Computed values

Formula; Symmetry; Functional; Enthalpy of formation [eV atom⁻¹]
InCu; P63/mmc; r2SCAN-L; 0.0